An O atom (bonded to O and 2 Mg of the surface) of adsorbed atomic O on clean MgO(100) slab (coverage 0.71 per nm²) was studied in HSE06 ΔSCF on r2SCAN+rVV10 geometries (remark: not checked against measurements; less sure, as electrons probably drifted into a level that the hole pulls down), where its shift in O 1s core ionisation energy relative to oxygen attached to 2 H in H2O gas equals -4.20 eV.
Within ωB97M-V//ωB97X-D3(BJ), the gas-phase dissociation (SiMeCl2)2⁻ → CH3SiClSiCl2CH3 + Cl⁻ (parent molecule: 1,1,2,2-tetrachloro-1,2-dimethyldisilane) (remark: not checked against measurements) is found to have a ΔE of dissociation at 0 K of 1.74 eV.
the gas-phase dissociative ionization e⁻ + OsOF4 → OsOF3 + F⁺ + 2 e⁻ was studied in PBE0-D3(BJ)//ωB97X-D3(BJ) (remark: not checked against measurements), where its thermochemical onset at 0 K equals 21.08 eV.
O vacancy in amorphous In–Zn–O with a cation ratio In:Zn of 1:1 (162-atom sample no. 1, Fermi level at the conduction band minimum, against ½O2) was studied in HSE06 hybrid DFT (remark: a learned potential made the glass; not checked against measurements), where its formation energy at the most stable site in charge state 0 equals 2.34 eV.
Within rev-vdW-DF2, the reaction MoOBr3* → MoBr3* + O* on Si-terminated tetragonal MoSi2(112) (remark: this method puts whole depositions too far uphill) is found to have a reaction energy at infinite separation of the adsorbed species of -0.79 eV.
Within r2SCAN meta-GGA, S on O's site next to a vacancy of O in α-quartz SiO2 (space group P3221) (in the lowest form on its migration path) (remark: a rival form or path lies close; not checked against measurements) is found to have an algebraically smallest eigenvalue of Pij, the elastic dipole tensor, in the 0 charge state (positive if the crystal expands) of -6.7 eV, a P2 (q = 0), elastic dipole tensor eigenvalue with P1 ≤ P2 ≤ P3 (positive for expansion) of 2.7 eV and an elastic dipole tensor, max. principal value (q = 0, > 0 for expansion) of 11.1 eV.
Within RPBE//rev-vdW-DF2, the reaction MoOCl4(g) + 4 Zn(C2H5)2(g) → Mo(s) + 4 Zn(C2H5)Cl(g) + 7/2 C2H4(g) + CO(g) + 3 H2(g) (remark: this method missed its lab check, putting depositions too far uphill) is found to have a reaction energy without zero-point or thermal corrections of 1.38 eV, a ΔG_rxn (200 °C, each gas at 1 bar) of -3.64 eV, a ΔG_rxn (300 °C, each gas at 1 bar) of -4.52 eV and a ΔG_rxn (400 °C, each gas at 1 bar) of -5.40 eV.
Within r2SCAN meta-GGA, N on O's site next to a vacancy of La in rhombohedral LaAlO3 (space group R-3c) (charge +2, C1 symmetry, local vibrational mode: the highest of 3 found about its light atoms) (remark: its lab check passed, but had no case like this; the structure may be metastable in r2SCAN; further local modes may be missing) is found to have a vibrational frequency in the harmonic approximation of 1195 cm-1 and a localised-mode wavenumber in the harmonic approximation for ¹⁵N rather than ¹⁴N on the defect's N site of 1173 cm-1.
Within r2SCAN-D4/SMD//B3LYP-D4, the aqueous cleavage of the Si-Si bond of Si(SiH3)(OH)2-SiH3 (a cluster model of silicon) by HCl (3 further explicit waters, etchant at 1 mol/L, its parts already together, direct path with no adduct) (remark: this method missed its lab check) is found to have an overall free-energy barrier ΔG‡ (25 °C, largest climb from the reactants or any earlier minimum) of 110.4 kJ/mol and a log10(k_Eyring/s⁻¹) per bond at 25 °C with 1 mol/L pre-associated etchant of -6.5.
An O atom (bonded to 2 Si at 1.57 to 1.81 Å with an angle of 158°; 2.2 Å from the defect's centre; 2.1 Å into the amorphous SiO2 from the interface) at interstitial H (charge -1; 3.8 Å into the amorphous SiO2 from the interface) in a stack of structural model 2 of SiO2 on (001)-oriented Si was studied in r2SCAN ΔSCF on HSE06 geometries (remark: atoms' shifts narrowly missed their lab check; one small model of the interface), where its ΔEB(O 1s) referenced to the average line position inside the a-SiO2 layer without the defect equals -2.57 eV.
amorphous gallium zinc oxide (Ga:Zn = 5:1 in atomic ratio) with interstitial hydrogen (mean over O sites bonded to 3 Ga) was studied in r2SCAN meta-GGA (remark: a learned potential made the glass; not checked against measurements), where its energy relative to the average O site, charge +1 equals 0.06 eV.
Within HSE06-D3(BJ)//r2SCAN+rVV10, the reaction Cl* + H* → HCl(g) (recombinative desorption) at neighbouring atoms of two dimers in one row (Si-Cl and Si-H) on otherwise adsorbate-free Si0.5Ge0.5(001) 2×1 surface, epitaxially strained to Si (−2.0%) (2.36 nm² cell) (remark: r2SCAN+rVV10 missed its lab check on barriers; one random arrangement of the alloy; the saddle may be that of another motion) is found to have a barrier height of 2.20 eV, a reverse activation energy from the adsorbed products of 0.08 eV and a maximum uphill energy along the full pathway through desorption, from any state to any later one of 2.56 eV.
the silicon nitride wet-etch step in which aqueous HF with acetic acid breaks the Si-N bond of the model cluster Si(NHSiH3)3-NH2 (3 further explicit waters, etchant at 1 mol/L, its parts already together, associative path) was studied in B3LYP-D4/C-PCM (remark: this method missed its lab check; ωB97M-V's Si-N barriers are far below those from measured etch rates), where its ΔG(lower → upper point) at T = 25 °C using the barrier-determining pair from ωB97M-V equals 22.9 kJ/mol.
Within G0W0@r2SCAN + r2SCAN relaxation energies, C_i in tetragonal perovskite BTO (remark: the perfect host is probably unstable at 0 K; a lower state may be missing; the host's gap is unsure; the carriers probably lie mostly on the host's atoms; not converged with the cell's size; not checked against measurements) is found to have a (0/−) CTL above the VBM of 2.96 eV.
Within r2SCAN meta-GGA, O interstitial in a TiN(111)/amorphous HfO2/TiN(111) stack with 5.2 additional O per nm² (1.3 Å from the electrode's outer plane at interface 2, 8.6×10¹³ per cm²) (remark: one site in one model; the defect moves or rebonds away from this site; includes a wider rearrangement of the stack; not checked against measurements) is found to have an E_f at the electrode's EF (O2 molecule reference) of -6.88 eV.
Within r2SCAN+rVV10 on rescaled PBEsol geometries, the [001] step on the (110) surface of NiAl (nickel monoaluminide) (space group Pm-3m, #221) (unreconstructed, one layer high, from the vicinal (430) surface with terraces 14.2 Å wide, second lowest-energy edge termination in PBEsol at midway chemical potentials, whose least coordinated atom is Ni with 8 neighbours, with 0.5 fewer Al atoms per period than the crystal and its terraces would have) (remark: this method missed its lab check) is found to have a step formation energy per period at chemical potentials midway between the elemental limits of 982 meV, a step formation energy β per unit length (chemical potentials halfway between the elemental limits) of 343.8 meV/Å, a step formation energy per period in the Ni-rich limit (μ_Ni of pure Ni) of 638 meV and a step formation energy per period in the Al-rich limit (μ_Al of pure Al) of 1327 meV.
Within r2SCAN+rVV10, Ruddlesden-Popper Ca3Hf2O7 ((001) film at 0% biaxial strain, space group Cmc21, the ideal Ruddlesden-Popper cell's axes a ≤ b) (remark: this method missed its lab check; r2SCAN+rVV10 missed a lab check of how strain shifts anatase's soft mode) is found to have a soft-mode frequency ωs in the a direction of 171 cm-1, a soft-mode frequency along the b axis of 171 cm-1, a frequency of the soft mode polarized along c of 129 cm-1, a soft-mode share of the a-axis lattice permittivity of 0.12, a fractional soft-mode contribution to ε_ion along b of 0.12 and a soft-mode share of the c-axis lattice permittivity of 0.11.
Within r2SCAN+rVV10, AlEt3 adsorbed on TiN(111), with a full layer of O in the places of the next N (coverage 1.08 per nm², intact) (remark: an idealized termination; a bond of the surface opens) is found to have a Bader charge on the adsorbate (net, positive for electron loss) of 0.38 e and a work function change upon adsorption of -1.24 eV.
Se on O's site in alpha-Al2O3 (space group R-3c) (neutral, 1e20 defects/cm³, averaged over directions) was studied in HSE06 (partly with r2SCAN force constants) + T-matrix and Boltzmann transport (remark: the same calculation in r2SCAN missed its lab check), where its relative decrease in lattice thermal conductivity κL at room temperature equals 28 % and its 300 K thermal resistivity rise due to defects equals 11 m K/kW.
Within r2SCAN-D4//ωB97X-D3(BJ), gaseous RuH2(PF3)2 (name: dihydridobis(trifluorophosphine)ruthenium) (remark: not checked against measurements) is found to have an ionization energy without geometry relaxation of 8.94 eV, a first adiabatic ionization energy (cation relaxes to a rearranged structure) of 8.27 eV, an electron affinity (vertical) of 1.09 eV, an AEA of 2.10 eV and a first VDE of the corresponding monoanion of 4.14 eV.
One CH4 molecule in methyl-terminated OSG (SiCOH) with Me/Si ≈ 0.67 (Si27C18O45H54 cell) (at one cell's bottleneck, centred 1.77 Å from the nearest atom of the undisturbed glass, closest contact H to H 2.15 Å) was studied in r2SCAN+rVV10 (remark: the glass is a bond-switching model; the gas only turns or shifts at the saddle; one of the path's saddles is unconfirmed, so the barrier may be too low; a lower path may be missing; the top is approximate, as no saddle converged), where its hop length d over the migration barrier equals 0.1 Å, its maximum net displacement of a glass atom in the jump over the barrier equals 0.3 Å, its saddle-point energy of that single hop relative to its higher-energy endpoint (lower-precision settings) equals 0.38 eV and its diffusion barrier of that individual hop from its more stable site, with coarser settings equals 0.38 eV.
Within optB88-vdW//rev-vdW-DF2, the reaction ring-C6* → chain-C6* on Si-terminated C54-TiSi2(111) (chain-C6: a chain of bare carbon atoms, ring-C6: a ring of bare carbon atoms) (remark: not checked against measurements; the surface itself rearranges) is found to have a reaction energy at infinite separation of the adsorbed species of -0.80 eV.
Within r2SCAN-D4//ωB97X-D3(BJ), gaseous TiF(NH3)⁻ (triplet, anion of: amminefluorotitanium) (remark: the singlet is spin-contaminated, so the true gap is probably about twice this) is found to have a singlet energy relative to the triplet (without ZPE) of 0.41 eV.
Within HSE06 hybrid DFT, Mn on Se's site in free-standing monolayer 2H-WSe2 (remark: a hybrid suits the metal reservoir poorly; a lower bound, as the guest's own compounds aren't counted; not checked against measurements) is found to have a formation energy E_f of the neutral defect in the W-rich limit, relative to alpha-Mn of 1.72 eV and a formation energy E_f of the neutral defect in the Se-rich limit, relative to alpha-Mn of 2.69 eV.